Calculated properties

CoNi3Fe2 (space group P3m1) / MACE-MPA-0 (machine-learned potential) / formation energy: 0.05 eV/atom
Y₃Co₇Pt₂ (space group R3̄m, #166) / r²SCAN+rVV10 (remark: doubtful: it includes the strain energy of another functional's geometry) / formation energy: -0.31 eV/atom
CO2 (space group Pbcn) / HSE06+D3(BJ) (remark: doubtful: it includes the strain energy of another functional's geometry) / formation energy: -1.30 eV/atom
LuMn2Ge2 (space group I4/mmm) / r2SCAN / formation energy: -0.51 eV/atom
La₃RuSi (space group Pm3̄m, #221) / SOGGA / formation energy: -0.11 eV/atom
Al₂Ga₂P₃As (space group P3m1, #156) / LDA (remark: doubtful: it includes the strain energy of another functional's geometry) / formation energy: -0.45 eV/atom
NiAg₂Cu₅ (space group Pmmm, #47) / r²SCAN-L (remark: doubtful: it includes the strain energy of another functional's geometry) / formation energy: 0.13 eV/atom
MoMnFeZn (space group F4̄3m, #216) / PET-OMat-S (machine-learned potential) / formation energy: 0.09 eV/atom
TaNi2Pd (space group Pmmn) / r2SCAN / formation energy: -0.32 eV/atom
AgCu8 (space group C2/m) / OFR2 (remark: doubtful: it includes the strain energy of another functional's geometry) / formation energy: 0.05 eV/atom
Li₂AgTaSe₂S₂ (space group Fmm2, #42) / HSE06 / formation energy: -0.98 eV/atom
CuNbO₃ (space group R3̄, #148) / r2SCAN / formation energy: -2.12 eV/atom
Zr₃Ru₂Cu (space group Cmmm, #65) / LDA (remark: doubtful: it includes the strain energy of another functional's geometry) / formation energy: -0.43 eV/atom
CdHfF6 (space group R-3) / PBEsol / formation energy: -3.20 eV/atom
PbHg₄Se₂Te₃ (space group C2/m, #12) / r2SCAN (remark: doubtful: it includes the strain energy of another functional's geometry) / formation energy: -0.16 eV/atom
TaNb2WS8 (space group Imm2) / PET-OMAD-S (machine-learned potential) (remark: doubtful: it includes the strain energy of another functional's geometry) / formation energy: -1.07 eV/atom